GdYbSe3 (Cmcm) by r²SCAN+rVV10 => 4p-projected electron count per Se site in the occupied bands 4.6, occupied Se 4p band centre relative to E_F -2.05 eV
K4IO5 (I4) by DFT (r2SCAN) => first-neighbor distance r(I–O) 1.84 Å, first-neighbor distance r(K–O) 2.63 Å
Mg6IrPt5 (Cmmm) by DFT (r2SCAN) => density of states at the Fermi energy 0.25 per eV per atom
Ca3VBr8 (R-3m) by r²SCAN+U+rVV10 => theoretical band gap 3.1 eV